Within r2SCAN, rhombohedral SrCaRhGa (R3m) is found to have a calculated E_g of 0.00 eV.
Within HSE12, Ga3N2P (P3m1) is found to have a calculated E_g of 0.00 eV.
A (001)-oriented film of IrRh2 (slab thickness of about 11 Å) was studied in HSE06, where its calculated E_g equals 0.00 eV.
Within r2SCAN, a 2D sheet of trigonal HfSTe (P3m1) (N = 3 layers) (remark: doubtful: the gap is so narrow that the bands may be crossed or inverted) is found to have a calculated E_g of 0.12 eV.
Within PBEsol, Si5Ge3O16 (P1) is found to have a calculated E_g of 4.33 eV.
The (110) surface of Ti5In4 (I4/mmm) (7.1 Å film) was studied in HSE06, where its calculated E_g equals 0.00 eV.
Within HSE06, the (010) facet of orthorhombic LaNi2Al5 (Immm) (14.0-Å-thick slab) is found to have a calculated E_g of 0.00 eV.
CaTlSBr (R3m) was studied in vdW-DF-C09, where its calculated E_g equals 2.35 eV.
Within HSE06, monoclinic Ba2GaSnAs (P2_1/m) is found to have a calculated E_g of 0.27 eV.
Within PBEsol, the (11-20) surface of RbZnP (P63/mmc) (8.1 Å film) is found to have a calculated E_g of 1.35 eV.
Within r2SCAN+SOC, the (11-20) facet of trigonal AuIn2SnBi (P3m1) (9.0-Å-thick slab) is found to have a calculated E_g of 0.00 eV.
orthorhombic FeCoNi5Pt (Immm) was studied in PBEsol, where its calculated E_g equals 0.00 eV.
tetragonal CaRu2BSi2 (P4/mmm) was studied in PBEsol, where its calculated E_g equals 0.00 eV.
Within HISS, CaY2Cu6 (P6/mmm) is found to have a calculated E_g of 0.00 eV.
tetragonal La2NiAl4Ge2 (I4/mmm) was studied in HISS+SOC, where its calculated E_g equals 0.00 eV.
The (010) facet of orthorhombic Ag2CrGaF8 (Cmmm) (7.6-Å-thick slab) was studied in HSE06, where its calculated E_g equals 4.20 eV.
hexagonal elemental iron (P6/mmm) was studied in MGGAC, where its calculated E_g equals 0.00 eV. Experimentally, Fe (phase not stated) has a band gap of 0 eV (a metal, no gap).
The (010) facet of orthorhombic Al2SSe2 (Imm2) (11.3-Å-thick slab) was studied in HISS, where its calculated E_g equals 3.86 eV.
The (11-20) facet of hexagonal Ta4CN3 (P-6m2) (7.4-Å-thick slab) was studied in vdW-DF2, where its calculated E_g equals 0.00 eV.
A (10-11)-oriented film of Co2PtNi2 (film thickness ~9 Å, plane indexed on the ordered lattice, Pd replacing the outermost Co atoms) was studied in HSE06, where its calculated E_g equals 0.00 eV.
Within HSE06, CsAgRuBr3Cl3 (P1) (remark: doubtful: the cells may be in different spin or electronic states, so their differences needn't come from the stated change) is found to have a calculated E_g of 0.96 eV.
Within HSE06, the (100) surface of RhCo8 (I4/mmm) (3.7 Å film) is found to have a calculated E_g of 0.00 eV.
Within PBEsol, the (101) facet of tetragonal LaTi2Ga4 (I4/mmm) (12.7-Å-thick slab) is found to have a calculated E_g of 0.00 eV.
The (101) facet of tetragonal Ti2Ge (I4/mcm) (7.8-Å-thick slab) was studied in HSE06, where its calculated E_g equals 0.00 eV.